Formula  Case  Theory  Remark  Result
amorphous phase of InGaZnO₄ (270 K/ps quench)  O atom (bonded to 2 Ga and 1 Zn; 2.28 Å from the defect) at an O vacancy (charge +2; the missing O was bonded to 1 In, 1 Ga and 1 Zn; nearest metals Ga at 1.7 Å, Zn at 2.4 Å, In at 2.9 Å, Zn at 3.1 Å and In at 3.6 Å)  r²SCAN  such values missed their lab check; a learned potential made the glass; the structure isn't a minimum in HSE06  quadrupole coupling C_Q of ¹⁷O -6.31 MHz; field-gradient asymmetry η 0.84
amorphous In-Zn-O with In:Zn = 5:1  O atom (bonded to 3 In; 3.08 Å from the defect) at interstitial H (charge -1; as H on metal; nearest metals In at 1.9 Å, In at 2.3 Å, Zn at 2.6 Å, Zn at 2.9 Å and In at 3.2 Å)  LAK on r2SCAN geometries  such values missed their lab check; a learned potential made the glass; usually not the lowest form at this charge  quadrupole coupling C_Q of ¹⁷O 4.21 MHz
amorphous In-Zn oxide (In:Zn = 1:1)  O atom (bonded to 3 In and 1 Zn; 3.35 Å from the defect) at an O vacancy (charge +2; the missing O was bonded to 3 In and 1 Zn; nearest metals Zn at 2.1 Å, In at 2.2 Å, In at 2.5 Å, In at 2.7 Å and Zn at 3.4 Å)  HSE06 on r2SCAN geometries  such values missed their lab check; a learned potential made the glass  quadrupole coupling C_Q of ¹⁷O -5.04 MHz
amorphous In-Zn oxide (In:Zn = 1:3)  O atom (bonded to 1 In and 3 Zn; 3.67 Å from the defect) at an O vacancy (charge +2; the missing O was bonded to 4 In; nearest metals In at 2.2 Å, In at 2.5 Å, In at 2.6 Å, In at 2.6 Å and Zn at 2.9 Å)  HSE06 on r2SCAN geometries  such values missed their lab check; a learned potential made the glass  quadrupole coupling C_Q of ¹⁷O -2.61 MHz
amorphous In-Ga-O with In:Ga = 1:5  O atom (bonded to 1 In and 2 Ga; 2.70 Å from the defect) at interstitial H (charge -1; as a hydroxyl; nearest metals Ga at 2.6 Å, Ga at 2.6 Å, Ga at 2.7 Å, Ga at 2.8 Å and Ga at 2.8 Å)  LAK on r2SCAN geometries  such values missed their lab check; a learned potential made the glass; metals trap two of the electrons, and in HSE06 such forms are almost never as stable as charge +1; includes a lasting rearrangement of the glass  quadrupole coupling C_Q of ¹⁷O 6.67 MHz
amorphous In-Ga-Zn oxide (In:Ga:Zn = 5:1:6)  O atom (bonded to 2 In, 1 Ga and 1 Zn at 1.92 to 2.25 Å), defect-free, quenched sample 2  r2SCAN with semicore states  such values missed their lab check; a learned potential made the glass; the sign means little, as η is near 1  quadrupole coupling C_Q of ¹⁷O 2.86 MHz
amorphous In-Zn oxide (In:Zn = 1:2)  O atom (bonded to 1 In and 3 Zn at 1.97 to 2.12 Å), defect-free, quenched sample 1  LAK on r2SCAN geometries  such values missed their lab check; a learned potential made the glass  quadrupole coupling C_Q of ¹⁷O -1.61 MHz
amorphous In-Ga-Zn-O (In:Ga:Zn = 1:3:2)  O atom (bonded to 2 Ga and 1 Zn at 1.82 to 1.92 Å), pristine, quenched model 3  LAK on r2SCAN geometries  such values missed their lab check; a learned potential made the glass  quadrupole coupling C_Q of ¹⁷O 4.41 MHz
amorphous In-Zn-O with In:Zn = 1:5  O atom (bonded to 4 Zn at 1.92 to 2.03 Å), pristine, quenched model 2  LAK on r2SCAN geometries  such values missed their lab check; a learned potential made the glass  quadrupole coupling C_Q of ¹⁷O -2.20 MHz
amorphous In-Ga-O with In:Ga = 1:1  O atom (bonded to 1 In and 2 Ga; 3.20 Å from the defect) at an O vacancy holding two H (charge 0; as two H on metals; the missing O was bonded to 1 In and 2 Ga; nearest metals Ga at 1.9 Å, Ga at 2.0 Å, In at 2.2 Å, In at 3.5 Å and Ga at 3.7 Å)  r²SCAN  such values missed their lab check; a learned potential made the glass  quadrupole coupling C_Q of ¹⁷O 4.85 MHz; field-gradient asymmetry η 0.84
amorphous In-Ga-Zn-O (In:Ga:Zn = 1:3:6)  O atom (bonded to 2 Ga; 3.77 Å from the defect) at an O vacancy holding one H (charge +1; as H on metal; the missing O was bonded to 2 Ga and 1 Zn; nearest metals Ga at 1.8 Å, Zn at 2.3 Å, Ga at 2.3 Å, Zn at 3.1 Å and Ga at 3.1 Å)  r²SCAN  such values missed their lab check; a learned potential made the glass; the sign means little, as η is near 1  quadrupole coupling C_Q of ¹⁷O 5.22 MHz; field-gradient asymmetry η 1
amorphous In-Ga-Zn oxide (In:Ga:Zn = 2:1:1)  O atom (bonded to 1 Ga and 3 Zn; 3.37 Å from the defect) at interstitial H (charge +1; as a hydroxyl; nearest metals Ga at 2.3 Å, In at 2.4 Å, Ga at 2.5 Å, Ga at 2.8 Å and In at 3.0 Å)  LAK on r2SCAN geometries  such values missed their lab check; a learned potential made the glass  quadrupole coupling C_Q of ¹⁷O -2.69 MHz
amorphous In-Ga-Zn-O (In:Ga:Zn = 5:1:3)  O atom (of a hydroxyl; neighbours Zn at 1.96 Å (which has 4 O), In at 2.10 Å (5 O); H at 0.975 Å; 0.97 Å from the defect) at interstitial H (charge -1; as a hydroxyl; nearest metals Zn at 2.4 Å, Zn at 2.5 Å, In at 2.5 Å, In at 2.9 Å and In at 3.3 Å)  HSE06 on r2SCAN geometries  such values missed their lab check; a learned potential made the glass; it may ionize in a larger cell; metals trap two of the electrons, and in HSE06 such forms are almost never as stable as charge +1; includes a lasting rearrangement of the glass  quadrupole coupling C_Q of ¹⁷O -6.46 MHz; field-gradient asymmetry η 0.59
amorphous Ga-Zn-O with Ga:Zn = 1:1  O atom (bonded to 1 Ga and 3 Zn at 1.94 to 2.10 Å), pristine, quenched model 1  LAK on r2SCAN geometries  such values missed their lab check; a learned potential made the glass  quadrupole coupling C_Q of ¹⁷O -4.76 MHz
amorphous In-Ga-Zn-O (In:Ga:Zn = 1:4:1)  O atom (bonded to 3 Ga; 4.00 Å from the defect) at interstitial H (charge +1; as a hydroxyl; nearest metals In at 2.5 Å, In at 2.7 Å, Ga at 3.0 Å, In at 3.2 Å and In at 3.3 Å)  HSE06 on r2SCAN geometries  such values missed their lab check; a learned potential made the glass  quadrupole coupling C_Q of ¹⁷O 5.74 MHz
amorphous In-Ga-Zn-O (In:Ga:Zn = 2:1:2)  O atom (of a hydroxyl; neighbours Ga at 2.04 Å (which has 5 O), Ga at 2.07 Å (5 O), Zn at 2.13 Å (5 O); H at 0.974 Å; 0.97 Å from the defect) at interstitial H (charge +1; as a hydroxyl; nearest metals Ga at 2.3 Å, Zn at 2.4 Å, Ga at 2.5 Å, Ga at 2.9 Å and In at 3.3 Å)  HSE06 on r2SCAN geometries  such values missed their lab check; a learned potential made the glass; includes a lasting rearrangement of the glass  quadrupole coupling C_Q of ¹⁷O -4.94 MHz; field-gradient asymmetry η 0.61
amorphous In-Ga-Zn oxide (In:Ga:Zn = 10:1:1)  O atom (bonded to 3 In; to 4 In without the defect; 2.93 Å from the defect) at an O vacancy holding one H (charge +1; as H on metal; the missing O was bonded to 3 In; nearest metals In at 2.0 Å, In at 2.3 Å, In at 2.4 Å, In at 3.1 Å and In at 3.6 Å)  HSE06 on r2SCAN geometries  such values missed their lab check; a learned potential made the glass  quadrupole coupling C_Q of ¹⁷O 2.83 MHz
amorphous In₂O₃  O atom (bonded to 4 In; 3.58 Å from the defect) at an O vacancy holding one H (charge +1; as H on metal; the missing O was bonded to 3 In; nearest metals In at 1.9 Å, In at 2.0 Å, In at 2.9 Å, In at 3.6 Å and In at 3.7 Å)  LAK on r2SCAN geometries  such values missed their lab check; a learned potential made the glass  quadrupole coupling C_Q of ¹⁷O -2.95 MHz
amorphous In-Ga-Zn oxide (In:Ga:Zn = 1:2:1)  O atom (bonded to 2 In and 2 Zn; 3.00 Å from the defect) at interstitial H (charge -1; as a hydroxyl; nearest metals Zn at 2.3 Å, Ga at 2.4 Å, Zn at 2.9 Å, In at 2.9 Å and Ga at 3.0 Å)  r²SCAN  such values missed their lab check; a learned potential made the glass; metals trap two of the electrons, and in HSE06 such forms are almost never as stable as charge +1; includes a lasting rearrangement of the glass  quadrupole coupling C_Q of ¹⁷O 2.43 MHz; field-gradient asymmetry η 0.78
amorphous In-Ga-Zn oxide (In:Ga:Zn = 1:1:4)  O atom (bonded to 3 In and 1 Zn; 3.60 Å from the defect) at interstitial H (charge -1; as a hydroxyl; nearest metals Zn at 2.2 Å, Zn at 2.7 Å, In at 2.7 Å, Zn at 2.7 Å and Zn at 2.8 Å)  HSE06 on r2SCAN geometries  such values missed their lab check; a learned potential made the glass; it may ionize in a larger cell; metals trap two of the electrons, and in HSE06 such forms are almost never as stable as charge +1  quadrupole coupling C_Q of ¹⁷O -1.86 MHz
amorphous In-Ga-O with In:Ga = 3:1  O atom (bonded to 2 In and 2 Ga at 1.89 to 2.35 Å), pristine, quenched model 2  HSE06 on r2SCAN geometries  such values missed their lab check; a learned potential made the glass  quadrupole coupling C_Q of ¹⁷O 3.91 MHz
amorphous In-Ga-Zn oxide (In:Ga:Zn = 1:1:2)  O atom (bonded to 1 In, 1 Ga and 2 Zn; 3.62 Å from the defect) at interstitial H (charge +1; as a hydroxyl; nearest metals Zn at 2.3 Å, Zn at 2.5 Å, Ga at 2.5 Å, In at 2.9 Å and Ga at 3.0 Å)  LAK on r2SCAN geometries  such values missed their lab check; a learned potential made the glass; the sign means little, as η is near 1  quadrupole coupling C_Q of ¹⁷O -2.36 MHz
amorphous In-Ga-Zn-O (In:Ga:Zn = 3:1:1)  O atom (bonded to 1 In and 3 Zn; 3.84 Å from the defect) at interstitial H (charge -1; as a hydroxyl; nearest metals Zn at 2.3 Å, Zn at 2.4 Å, Ga at 2.5 Å, Ga at 2.6 Å and In at 2.6 Å)  HSE06 on r2SCAN geometries  such values missed their lab check; a learned potential made the glass; it may ionize in a larger cell; metals trap two of the electrons, and in HSE06 such forms are almost never as stable as charge +1  quadrupole coupling C_Q of ¹⁷O 3.34 MHz
amorphous Ga-Zn-O with Ga:Zn = 2:1  O atom (bonded to 3 Ga; 3.03 Å from the defect) at an O vacancy (charge +2; the missing O was bonded to 2 Ga and 2 Zn; nearest metals Ga at 1.8 Å, Zn at 2.3 Å, Zn at 2.6 Å, Ga at 2.6 Å and Zn at 3.0 Å)  r²SCAN  such values missed their lab check; a learned potential made the glass; includes a lasting rearrangement of the glass  quadrupole coupling C_Q of ¹⁷O 5.93 MHz; field-gradient asymmetry η 0.31